Calculated properties

Within LAK with a full core hole on r²SCAN geometries, an O atom (of a hydroxyl; neighbours Ga at 1.89 Å (which has 4 O), In at 2.33 Å (6 O), In at 2.35 Å (6 O); H at 1.003 Å; 1.0 Å from the defect) at interstitial H (charge +1; as a hydroxyl; nearest metals Ga at 2.3 Å, In at 2.4 Å, Ga at 2.6 Å, In at 3.0 Å and In at 3.4 Å) in amorphous InGaO_x (In/Ga = 2/1) (convolved with a 1 eV broadening function, energies calibrated on the observed peak of ZnO) (remark: not checked against measurements; a learned potential made the glass) is found to have a peak cross-section of the O K-edge absorption (1st of 4 peaks) of 1.04 Mb, a peak cross-section of the O K-edge absorption (2nd of 4 peaks) of 1.13 Mb, a peak cross-section of the O K-edge absorption (3rd of 4 peaks) of 0.89 Mb and a peak cross-section of the O K-edge absorption (4th of 4 peaks) of 0.46 Mb.
Within LAK with a full core hole on r²SCAN geometries, an O atom (neighbours Ga at 1.87 Å (which has 5 O), Ga at 2.10 Å (5 O), In at 2.18 Å (6 O)) in a-In–Ga–Zn–O with cation ratio In:Ga:Zn = 1:4:1 (melt-quench model no. 5, without defects, 1 eV smearing, energy calibration from the experimental ZnO peak position) (remark: not checked against measurements; a learned potential made the glass) is found to have a peak cross-section of the O K-edge absorption (1st of 4 peaks) of 0.96 Mb, a peak cross-section of the O K-edge absorption (2nd of 4 peaks) of 0.79 Mb, a peak cross-section of the O K-edge absorption (3rd of 4 peaks) of 0.92 Mb and a peak cross-section of the O K-edge absorption (4th of 4 peaks) of 0.30 Mb.
Within r²SCAN with half a core hole, an O atom (neighbours Ga at 1.82 Å (which has 5 O), In at 2.09 Å (5 O), In at 2.17 Å (5 O)) in a-In–Ga–Zn–O with cation ratio In:Ga:Zn = 2:1:3 (melt-quench model no. 2, without defects, 1 eV smearing, energy calibration from the experimental ZnO peak position) (remark: not checked against measurements; a learned potential made the glass) is found to have a peak cross-section of the O K-edge absorption (1st of 3 peaks) of 0.84 Mb, a peak cross-section of the O K-edge absorption (2nd of 3 peaks) of 0.95 Mb and a peak cross-section of the O K-edge absorption (3rd of 3 peaks) of 0.74 Mb.
An O atom (neighbours In at 2.03 Å (which has 5 O), In at 2.15 Å (5 O), In at 2.28 Å (6 O)) in a-InGaZnO4 obtained at a quenching rate of 270 K ps⁻¹ (melt-quench model no. 8, without defects, 1 eV smearing, energy calibration from the experimental ZnO peak position) was studied in r²SCAN with half a core hole (remark: not checked against measurements; a learned potential made the glass), where its peak cross-section of the O K-edge absorption (1st of 3 peaks) equals 1.16 Mb, its peak cross-section of the O K-edge absorption (2nd of 3 peaks) equals 0.89 Mb and its peak cross-section of the O K-edge absorption (3rd of 3 peaks) equals 0.57 Mb.
Within r²SCAN with half a core hole, the mean spectrum of 56 random O atoms in amorphous In-Zn oxide (In:Zn = 1:2) (defect-free, 1 eV broadening, energy scale calibrated to ZnO's measured peak) (remark: not checked against measurements; a learned potential made the glass) is found to have a peak cross-section of the O K-edge absorption (1st of 2 peaks) of 0.95 Mb and a peak cross-section of the O K-edge absorption (2nd of 2 peaks) of 0.92 Mb.
Within LAK with a full core hole on r²SCAN geometries, an O atom (neighbours Ga at 1.84 Å (which has 4 O), Zn at 1.90 Å (4 O), Zn at 1.92 Å (5 O)) in amorphous GaZnO_x (Ga/Zn = 1/1) (melt-quench model no. 4, without defects, 1 eV smearing, energy calibration from the experimental ZnO peak position) (remark: not checked against measurements; a learned potential made the glass) is found to have a peak cross-section of the O K-edge absorption (1st of 3 peaks) of 1.08 Mb, a peak cross-section of the O K-edge absorption (2nd of 3 peaks) of 1.11 Mb and a peak cross-section of the O K-edge absorption (3rd of 3 peaks) of 0.46 Mb.